| Formula | Space group | System | Functional | Remark | Result |
|---|---|---|---|---|---|
| Ca7Sb3O2 | I4/mmm | - | r2SCAN+rVV10 | - | modulus of elasticity in shear 34 GPa; tensile modulus 84 GPa |
| Sb2OSe2 | P4/nmm | - | r2SCAN+rVV10 | - | cell volume per atom 22.0 Å³/atom |
| Hf2Hg | I4/mmm | - | r2SCAN+rVV10 | - | elongation of the Wulff shape 1; flatness of the Wulff construction 1.13; surface area fraction of the dominant form on the equilibrium crystal shape 33 %; area-weighted mean surface energy from the Wulff construction 1.99 J m-2; nanoparticle formation energy (size 5 nm) 0.133 eV atom⁻¹; Wadell sphericity of the Wulff polyhedron 0.96 |
| ZrRu2 | P63/mmc | (11-23) surface | r²SCAN | - | γ_surf 2.61 J m-2 |
| Ag2MgSiTe4(001) slab | I-42m | - | band alignment in G0W0 (on r2SCAN's bands) | - | ionisation potential of the most stable crystal face from one-shot GW 5.62 eV; E_vac − E_CBM (G_0W_0) 3.99 eV |
| Ba5Co4MnO14 | P21 | interstitial S atom | r2SCAN+U | with a doubt in its output | S binding energy (one added atom) 0.93 eV |
| HfTi3N4 | Cmmm | - | r²SCAN | - | cell volume per atom 10.1 Å³/atom |
| KZnP | P63/mmc | - | r²SCAN | - | electronic dielectric permittivity εel (r2SCAN meta-GGA) 6.86 |
| WC-type ZrSe(11-20) slab | - | slab: large | r²SCAN | - | ΔE_H* (r2SCAN) -1.11 eV |
| double perovskite Ba2MnWO6 | Fm-3m | (111) surface | the study of adsorption in HSE06+D4 (starting from r2SCAN's structures) | - | HSE06-D4 Ead of H 0.49 eV |
| ScTi4N5 | C2/m | - | r²SCAN | - | cell volume per atom 9.8 Å³/atom |
| CdAl4As4S | Cm | - | r²SCAN | - | cell volume per atom 23.2 Å³/atom |
| V2SnC MAX phase | P63/mmc | - | r²SCAN | - | cell volume per atom 13.5 Å³/atom |
| BaCdO2 | Pnma | - | r²SCAN | - | formation enthalpy -2.05 eV atom⁻¹ |
| VBr3 | P-1 | - | r2SCAN+U+rVV10 | - | cell volume per atom 27.5 Å³/atom |
| In17RhSe27 | P1 | - | r2SCAN+rVV10 | - | formation enthalpy -0.66 eV atom⁻¹ |
| AlGeTe | R-3m | - | HSE06 | - | calculated Eg^dir 1.20 eV; calculated band gap with SOC 1.13 eV |
| Zn4V2O9 | P21 | Sn on V's site | the study of a defect (r2SCAN, along one configuration coordinate) | - | full width at half maximum of the defect emission at 300 K 0.51 eV; Huang-Rhys factor of the defect 10.4 |
| ThRh5As2 | Immm | - | r²SCAN | - | magnetization M 0.00 μB per atom |
| TaNbSe | P4/nmm | - | r2SCAN+rVV10 | - | magnetization M 0.00 μB per atom |
| SbAs3Se6 | P21/m | - | G0W0 with spin-orbit coupling | - | calculated E_gap 0.93 eV |
| Dy2Au3Ga5 | Cmc21 | (001) surface | r²SCAN | - | γ_surf 1.13 J m-2 |
| NdPt3Al2 | P6/mmm | - | r²SCAN | - | bulk modulus B 165 GPa |
| RhGe7Te16 | C2 | - | r2SCAN+rVV10 | - | formation enthalpy -0.01 eV atom⁻¹ |